Formula; Case; Theory; Remark; Lowest-formation-energy charge state with the Fermi level at the valence band edge of amorphous In2O3 [e]; Stable charge q with the Fermi energy at the amorphous In2O3 conduction-band edge [e]
single oxygen vacancy flanked by 2 N that substitute for 2 O, near the interface of amorphous HfO2 on amorphous In2O3; 2.4 Å deep in a-In2O3, measured from interface 1; HSE06; "one site in one model; shallow levels aren't counted; a nearby site is lower; a lower state of another sort isn't counted; includes a wider rearrangement of the stack"; 4; 0.00